a-GaZnO (Ga:Zn = 5:1), Ga atom (neighbours O at 1.83, 1.87 and 1.89 Å; H at 1.56 Å; nearest metal Ga at 3.01 Å; 1.56 Å from the defect) at an O vacancy with one H 3.9 Å away (charge +1; as H on metal; the missing O was bonded to 3 Ga; the metals nearest to the vacant site are Ga at 1.8 Å, Ga at 2.1 Å, Ga at 2.4 Å, Ga at 2.9 Å and Ga at 3.2 Å) / DFT-r2SCAN (remark: not checked against measurements; a learned potential made the glass; without the cell's charged background, about 0.2 eV higher per unit of positive charge; with the core hole its sign may differ) / initial-state Ga 1s binding-energy shift (relative to its element's mean in the defect-free film): 0.19 eV / initial-state Ga 1s binding-energy shift (relative to the same atom without the defect): -0.01 eV
the gas-phase protolysis RhF6 + CH3OH → Rh(CH3O)F5 + HF / PBE0-D3(BJ)//ωB97X-D3(BJ) (remark: the same calculation in ωB97M-V missed its lab check on activation energies; a structure keeps a stray imaginary mode) / activation enthalpy at 298 K (from separated reactants, quartet path): -30.0 kJ/mol
Si dangling bond backed by Si_2O, with added SH, in the interface region of HfO2 on a Si(001) substrate, 0.6 Å from the bottom HfO2/Si(001) interface (interface 2), on the Si side / DFT-r2SCAN (remark: one site in one model; the site was built around H, so may be tight; a lower structure may be missing; the passivant also bonds to other atoms; not checked against measurements) / passivation reaction energy (negative if exothermic) exchanging atoms with orthorhombic S8 and H2 molecules (Fermi level at mid-gap of Si): -1.89 eV / passivation reaction energy (negative if exothermic) from H2S, releasing 1/2 H2 (Fermi level at mid-gap of Si): -1.61 eV
alpha-quartz silicon dioxide (P3_221), Ge–B defect pair (Ge_{Si}–B_{Si}), net spin moment: 1 μB for charge 0, 0 μB for charge -1 / HISS (remark: the carrier changes its orbital on the way; such barriers missed their lab check, and real ones can be far lower) / Marcus capture barrier (electron capture at charge 0): 2.34 eV / Marcus capture barrier (hole capture at charge -1): 0.04 eV
gaseous HfH2F, name: fluorodihydridohafnium / binary-encounter-Bethe (BEB) theory on G0W0 levels//ωB97X-D3(BJ) (remark: not checked against measurements; a structure keeps a stray imaginary mode) / total electron-impact ionization cross section at 50 eV: 6.81 Å² / total electron-impact ionization cross section at 70 eV: 7.06 Å² / total electron-impact ionization cross section at 100 eV: 6.83 Å² / total electron-impact ionization cross section at 200 eV: 5.47 Å² / total electron-impact ionization cross section at 500 eV: 3.28 Å² / total electron-impact ionization cross section at 1000 eV: 2.01 Å²
hexagonal magnesium metal(11-20) surface (P6_3/mmc), bulk cleaved between atomic layers separated by 1.59 Å, 15.9 Å slab, 1×1 in-plane cell, outermost Mg after relaxation / DFT-r2SCAN / outward displacement from the bulk site: -0.07 Å / lateral displacement from the bulk site: 0.03 Å / shortest Mg-Mg distance: 3.105 Å
bare RuO2(110) surface, etch step *OH + *OH → *O + H2O(g) (H2O forming from OH and a neighbouring OH; once the site has reacted with 2 HCl), lateral cell area of 1.18 nm² / RPBE//r2SCAN+rVV10 (remark: not checked against measurements; a better way to the gas may need less; its electronic state is in doubt; r2SCAN+rVV10's magnetism here may be an artefact) / desorption energy of the gaseous product: 1.17 eV
am-Ga2O3, O atom (bonded to 3 Ga at 1.85 to 2.02 Å), quenched sample no. 5, free of defects / LAK on r2SCAN geometries (remark: such values missed their lab check; a learned potential made the glass) / quadrupole coupling C_Q of ¹⁷O: 5.76 MHz
reaction CuCl* + Al* → AlCl* + Cu* on Al/Cu-terminated η2-CuAl(001) (axes b < c < a) / harmonic transition-state theory on RPBE//rev-vdW-DF2 (remark: the saddle is only one stage's, and another may be higher; DFT didn't follow the whole path) / log10 of the forward rate constant in s⁻¹ (200 °C, per site at unit coverages): 6.1 / log10 of the forward rate constant in s⁻¹ (300 °C, per site at unit coverages): 7.3 / log10 of the forward rate constant in s⁻¹ (400 °C, per site at unit coverages): 8.2 / log10 of the backward rate constant in s⁻¹ (300 °C, per site at unit coverages): 10.5
zircon-type ZrSiO4, vacancy–La defect pair (V_{O}–La_{Zr}), charge 0, spin 1/2, about Cs symmetry, nucleus: O with 1 Si at 1.61 Å, 1 Zr at 2.18 Å and 1 La at 2.31 Å, 5.7 Å from the atom with the most spin / r2SCAN on HSE06 geometries (remark: this charge is never the stable one) / quadrupole coupling eQVzz/h of ¹⁷O: -2.66 MHz / net spin on the atom (in its Voronoi cell): 0.005 electrons
clean Mo(110), ordered monolayer of the thiol C6H6S (R-SH → RS* + ½ H2, R = phenyl) / optB88-vdW on rev-vdW-DF2 geometries (remark: not checked against measurements; a small difference, which magnifies errors; at one density or more, a ring has leant over, and binds through its carbons) / reaction energy per added molecule (on going from 3.58 to 4.09 per nm², negative if favourable): -2.0 eV
adsorbate-free Si(001)-(2×1) strained biaxially by +1.5% in the surface plane, reaction Sn (adatom) + Si (top layer) → Sn (top layer) + Si (adatom) (an adatom's exchange into the top layer), 2.44 nm² slab cell / HSE06-D3(BJ)//r2SCAN+rVV10 (remark: not checked against measurements; a higher saddle may lie on the way; its electronic state is in doubt) / activation barrier: 1.29 eV / reverse barrier: 1.09 eV